Computed values

Within r²SCAN, DyNiAl₂ (Cmcm) is found to have a states at the Fermi level per eV per atom of its element (Dy 5d) of 0.62, a states at the Fermi level per eV per atom of its element (Ni 3d) of 0.25 and a states at the Fermi level per eV per atom of its element (Al 3p) of 0.27.

Hf₃TiSn₂C₂ (P3m1) was studied in r²SCAN, where its states at the Fermi level per eV per atom of its element (Hf 5d) equals 0.53, its states at the Fermi level per eV per atom of its element (Ti 3d) equals 0.83, its states at the Fermi level per eV per atom of its element (Sn 5s) equals 0.024, its states at the Fermi level per eV per atom of its element (Sn 5p) equals 0.22 and its states at the Fermi level per eV per atom of its element (C 2p) equals 0.060.

Zr₂Ni₃Ga₅ (Cmc2₁) was studied in r²SCAN, where its states at the Fermi level per eV per atom of its element (Zr 4d) equals 0.65, its states at the Fermi level per eV per atom of its element (Ni 3d) equals 0.32, its states at the Fermi level per eV per atom of its element (Ga 4s) equals 0.024 and its states at the Fermi level per eV per atom of its element (Ga 4p) equals 0.21.

Within r2SCAN+rVV10, K₃Ce₃MnS₈ (R3̄m) is found to have a states at the Fermi level per eV per atom of its element (Ce 5d) of 0.015, a states at the Fermi level per eV per atom of its element (Ce 4f) of 4.68, a states at the Fermi level per eV per atom of its element (Mn 3d) of 0.17 and a states at the Fermi level per eV per atom of its element (S 3p) of 0.054.

MgPd₇Si₂ (I4/mmm) was studied in r²SCAN, where its states at the Fermi level per eV per atom of its element (Pd 4d) equals 0.14 and its states at the Fermi level per eV per atom of its element (Si 3p) equals 0.26.

La₄PdCu (P4/mcc) was studied in r²SCAN, where its states at the Fermi level per eV per atom of its element (La 5d) equals 0.97, its states at the Fermi level per eV per atom of its element (La 4f) equals 0.096, its states at the Fermi level per eV per atom of its element (Pd 4d) equals 0.12 and its states at the Fermi level per eV per atom of its element (Cu 3d) equals 0.064.

LaAu₅In (P4/nmm) was studied in r²SCAN, where its states at the Fermi level per eV per atom of its element (La 5d) equals 0.91, its states at the Fermi level per eV per atom of its element (La 4f) equals 0.13, its states at the Fermi level per eV per atom of its element (Au 5d) equals 0.079, its states at the Fermi level per eV per atom of its element (In 5s) equals 0.13 and its states at the Fermi level per eV per atom of its element (In 5p) equals 0.44.

Zr₂Au₃Zn₃ (R3m) was studied in r²SCAN, where its states at the Fermi level per eV per atom of its element (Zr 4d) equals 0.47, its states at the Fermi level per eV per atom of its element (Au 5d) equals 0.050 and its states at the Fermi level per eV per atom of its element (Zn 3d) equals 0.005.

TaMoRhPt (Pmmm) was studied in r²SCAN, where its states at the Fermi level per eV per atom of its element (Ta 5d) equals 0.34, its states at the Fermi level per eV per atom of its element (Mo 4d) equals 0.76, its states at the Fermi level per eV per atom of its element (Rh 4d) equals 0.29 and its states at the Fermi level per eV per atom of its element (Pt 5d) equals 0.19.

Ti4TaRu (C2/m) was studied in r²SCAN, where its states at the Fermi level per eV per atom of its element (Ti 3d) equals 1.10, its states at the Fermi level per eV per atom of its element (Ta 5d) equals 0.75 and its states at the Fermi level per eV per atom of its element (Ru 4d) equals 0.17.

Within r²SCAN, Ca₃Pb (Pm3̄m) is found to have a states at the Fermi level per eV per atom of its element (Ca 3d) of 0.041, a states at the Fermi level per eV per atom of its element (Pb 6s) of 0.00 and a states at the Fermi level per eV per atom of its element (Pb 6p) of 0.077.

Within r²SCAN, FePdPtAg (P4mm) is found to have a states at the Fermi level per eV per atom of its element (Fe 3d) of 0.70, a states at the Fermi level per eV per atom of its element (Pd 4d) of 0.25, a states at the Fermi level per eV per atom of its element (Pt 5d) of 0.33 and a states at the Fermi level per eV per atom of its element (Ag 4d) of 0.061.